DFT results

clean (100)-oriented TiN surface, tricarbonyl(trimethylenemethane)ruthenium adsorbed on a full inhibitor layer of acetic acid (bound by AcOH → C2H3O2* + ½ H2; 5.6 per nm²), less one molecule per cell,, at a gas pressure of 10 Pa, in a 1.78 nm² simulation cell by transition-state theory on r²SCAN+rVV10 (remark: not checked against measurements; with estimated vibrations) -> log10 of the equilibrium fractional coverage by the intact molecule at 250 °C, ignoring reactions -3.2
adsorbate-free amorphous Al2O3, tetrakis(dimethylamido)hafnium adsorbed on a full inhibitor layer of (dimethylamino)trimethylsilane (bound by SiMe3(NMe2) → SiC4H12N* + CH3*; 0.9 per nm²), at a gas pressure of 10 Pa, in a 1.11 nm² simulation cell by transition-state theory on optB88-vdW//r²SCAN+rVV10 (remark: not checked against measurements; one patch of a glass that a learned potential made; with estimated vibrations) -> log10 of the equilibrium fractional coverage by the intact molecule at 250 °C, ignoring reactions -2.5
amorphous Si3N4 with 4.3 NH2 and 4.3 NH per nm², tricarbonyl(2,3-dimethylbutadiene)ruthenium adsorbed on a full inhibitor layer of acetic acid (bound by AcOH + NH2* → C2H3O2* + NH3; 4.3 per nm²), less one molecule per cell,, 1.16 nm² cell, gas at 10 Pa by transition-state theory on r²SCAN+rVV10 (remark: not checked against measurements; one patch of a glass that a learned potential made; the slab has a lower form; with estimated vibrations) -> log10 of the equilibrium fractional coverage by the intact molecule at 250 °C, ignoring reactions -7.9
amorphous SiO2 film surface with an areal OH density of 4.1/nm², AlCl3 adsorbed on a full inhibitor layer of (dimethylamino)trimethylsilane (bound by SiMe3(NMe2) + H* → SiC3H9* + C2H7N; 2.8 per nm²), at a gas pressure of 10 Pa, in a 1.45 nm² simulation cell by transition-state theory on ωB97M-V//r²SCAN+rVV10 (remark: not checked against measurements; one patch of a glass that a learned potential made; the slab has a lower form; with estimated vibrations) -> log10 of the equilibrium fractional coverage by the intact molecule at 250 °C, ignoring reactions -5.2
Ru (0001), bare, trichloro(cyclopentadienyl)hafnium adsorbed on a full inhibitor layer of aniline (bound by aniline → C6H6N* + ½ H2; 1.9 per nm²), at a gas pressure of 10 Pa, in a 1.57 nm² simulation cell by transition-state theory on optB88-vdW//r²SCAN+rVV10 (remark: not checked against measurements; with estimated vibrations) -> log10 of the equilibrium fractional coverage by the intact molecule at 250 °C, ignoring reactions 0.0
bare W(110), HfCl4 adsorbed on a full inhibitor layer of 1,2,4-triazole (bound by triazole → C2H3N3*; 2.7 per nm²), less one molecule per cell,, 1.48 nm² cell, gas at 10 Pa by transition-state theory on optB88-vdW//r²SCAN+rVV10 (remark: not checked against measurements; with estimated vibrations) -> log10 of the equilibrium fractional coverage by the intact molecule at 250 °C, ignoring reactions 0.0
bare Cu(111), (cyclopentadienyl)tris(dimethylamido)hafnium adsorbed on a full inhibitor layer of pyridine (bound by pyridine → C5H4N* + ½ H2; 4.7 per nm²), 1.48 nm² cell, gas at 10 Pa by transition-state theory on optB88-vdW//r²SCAN+rVV10 (remark: not checked against measurements; with estimated vibrations) -> log10 of the equilibrium fractional coverage by the intact molecule at 250 °C, ignoring reactions -8.2
amorphous HfO2 film surface with an areal OH density of 6.7/nm², HfCl4 adsorbed on a full inhibitor layer of hexanethiol (bound by HexSH + OH* → C6H13S* + H2O; 4.2 per nm²), at a gas pressure of 10 Pa, in a 1.19 nm² simulation cell by transition-state theory on r²SCAN+rVV10 (remark: not checked against measurements; one patch of a glass that a learned potential made; the adsorbed precursor has a lower state, perhaps behind a barrier; with estimated vibrations) -> log10 of the equilibrium fractional coverage by the intact molecule at 250 °C, ignoring reactions -7.0
bare Mo(110), MoO2Cl2 adsorbed on a full inhibitor layer of butanal (bound by butanal → C4H7O* + ½ H2; 5.9 per nm²), less one molecule per cell,, 1.54 nm² cell, gas at 10 Pa by transition-state theory on rev-vdW-DF2//r²SCAN+rVV10 (remark: not checked against measurements; the adsorbed precursor is ionized, so this holds only at about one per cell; with estimated vibrations) -> log10 of the equilibrium fractional coverage by the intact molecule at 400 °C, ignoring reactions -8.6
Co (0001), bare, bis(cyclopentadienyl)dihydridomolybdenum adsorbed, at a gas pressure of 10 Pa, in a 0.84 nm² simulation cell by transition-state theory on rev-vdW-DF2//r²SCAN+rVV10 (remark: this method missed its lab check on desorption; crowded by its periodic images; the adsorbed molecule has a nearly broken bond) -> log10 of the equilibrium fractional coverage by the intact molecule at 250 °C, ignoring reactions 0.0
Si(110), with one H on each top Si atom, SnCl4 adsorbed, 1.25 nm² cell, gas at 10 Pa by transition-state theory on ωB97M-V//r²SCAN+rVV10 (remark: not checked against measurements) -> log10 of the equilibrium fractional coverage by the intact molecule at 250 °C, ignoring reactions -8.8
amorphous TiO2 film surface with an areal OH density of 4.1/nm², bis(acetylacetonato)dioxomolybdenum adsorbed, at a gas pressure of 10 Pa, in a 1.46 nm² simulation cell by transition-state theory on ωB97M-V//r²SCAN+rVV10 (remark: not checked against measurements; a lower, reacted state exists; one patch of a glass that a learned potential made) -> log10 of the equilibrium fractional coverage by the intact molecule at 250 °C, ignoring reactions -1.0